| Formula | Symmetry | Case | Functional | Remark | Result |
|---|---|---|---|---|---|
| monoclinic hafnia | - | substitutional Co impurity at the Hf site (CoHf), total spin moment of 4 μB in the -1 charge state and 3 μB in the -2 charge state | HSE06 | the host also self-traps holes; from an extrapolated curve; such barriers missed their lab check, and real ones can be far lower | classical hole-capture energy barrier from the crossing of the configuration-coordinate curves, initial charge -2 0.43 eV |
| 4H-silicon carbide | #186 | Si interstitial (Siᵢ), total spin moment of 1 μB in the +1 charge state and 0 μB in the 0 charge state | HSE06 | a lower state was found; one charge is never the lowest (negative U); from an extrapolated curve; such barriers missed their lab check, and real ones can be far lower | classical hole-capture energy barrier from the crossing of the configuration-coordinate curves, initial charge 0 1.39 eV |
| beta-silicon nitride | - | P–H defect pair (P_Si–Hᵢ), total spin moment of 0 μB in the 0 charge state and 1 μB in the -1 charge state | HSE06 | it has rearranged away from the named sites; one charge is never the lowest (negative U); from an extrapolated curve; such barriers missed their lab check, and real ones can be far lower | ΔEb for electron capture, q = 0 (classical, from potential energy curves along the configuration coordinate) 0.05 eV; ΔEb for e⁻ capture (Marcus), initial charge state 0 0.05 eV; hole capture barrier from Marcus theory (initial charge state -1) 0.89 eV |
| InGaZnO₄ (IGZO) | #10 | gallium–oxygen divacancy (VGa–VO), no cation disorder, O site with first shell of 2 Ga + 2 Zn at mean distance 1.99 Å, net spin moment 1 μB in charge state 0 and 0 μB in charge state -1 | HISS | such barriers missed their lab check, and real ones can be far lower | ΔEb for electron capture, q = 0 (classical, from potential energy curves along the configuration coordinate) 0.16 eV; ΔEb for e⁻ capture (Marcus), initial charge state 0 0.22 eV; hole capture barrier from Marcus theory (initial charge state -1) 0.02 eV |
| wurtzite gallium nitride | #186 | substitutional Ir impurity at the Ga site (IrGa), total spin moment of 1 μB in the +1 charge state and 2 μB in the 0 charge state | HSE06 | from an extrapolated curve; such barriers missed their lab check, and real ones can be far lower | ΔEb for electron capture, q = +1 (classical, from potential energy curves along the configuration coordinate) 0.21 eV; classical hole-capture energy barrier from the crossing of the configuration-coordinate curves, initial charge 0 0.75 eV |
| α-Al2O3 | R-3c | P on O's site, net spin 0 μB at charge +3 and 1 μB at charge +2, in a metastable form at charge +2 | HISS | it has rearranged away from the named sites; one charge is never the lowest (negative U); one vibration describes it poorly; such barriers missed their lab check, and real ones can be far lower | ΔEb for electron capture, q = +3 (classical, from potential energy curves along the configuration coordinate) 2.00 eV; ΔEb for e⁻ capture (Marcus), initial charge state +3 0.70 eV; hole capture barrier from Marcus theory (initial charge state +2) 1.73 eV |
| alpha-quartz SiO2 | P3221 | interstitial H next to interstitial H, net spin 1 μB at charge -1 and 0 μB at charge -2 | HISS | one charge is never the lowest (negative U); the pair isn't bound at some charges; one vibration describes it poorly; such barriers missed their lab check, and real ones can be far lower | ΔEb for electron capture, q = -1 (classical, from potential energy curves along the configuration coordinate) 0.02 eV; ΔEb for e⁻ capture (Marcus), initial charge state -1 0.01 eV; hole capture barrier from Marcus theory (initial charge state -2) 1.32 eV |
| monoclinic gallium(III) oxide | - | vacancy–H defect pair (Va_O–Hᵢ), 4-coordinate O site, mean O–Ga bond length 2.01 Å, spin-only moments 0 μB (charge +3) and 1 μB (charge +2), charge +2 in a higher-lying local minimum | DD-r2SCAN | one charge is never the lowest (negative U); the pair isn't bound at some charges; from an extrapolated curve; such barriers missed their lab check, and real ones can be far lower | ΔEb for electron capture, q = +3 (classical, from potential energy curves along the configuration coordinate) 0.03 eV; ΔEb for e⁻ capture (Marcus), initial charge state +3 0.00 eV |